First-principles data

Compound, Case, Theory, Remark, Result
"OH-terminated m-HfO2(-111) (terminal OH: 2.3 nm⁻², bridging OH: 2.3 nm⁻²)", "surface Hf atom (bonded to 6 O, and to Cl of the adsorbate; 1.8 Å below the adsorbate-free surface's top heavy atom; one of 2 alike) beside intact adsorbed Si(nPr)Cl3, surface coverage 0.76 nm⁻²", HSE06 ΔSCF on r²SCAN+rVV10 geometries, "its lab check passed, but had no case like this; at best metastable, as a reacted form is lower; less sure for a transition metal in a compound", binding energy offset of the hafnium 4f7/2 photoemission peak from the substrate's own peak 0.07 eV
Si(100)-(2×1):H with H–Si–Si–H dimers, "Hf atom (in C9H24HfN3; bonded to 3 N, and to Si of the surface) of the adsorbed product of the step Si-H* + Hf(NEtMe)4 → Si-Hf(NEtMe)3* + HNEtMe, surface coverage 0.85 nm⁻²", PBEsol ΔSCF on r²SCAN+rVV10 geometries, not checked against measurements; the product may have lower forms; less sure for a transition metal in a compound, "hafnium 4f7/2 photoemission binding-energy shift ΔEb, referenced to Hf bound to 4 N in tetrakis(ethylmethylamino)hafnium gas -0.08 eV"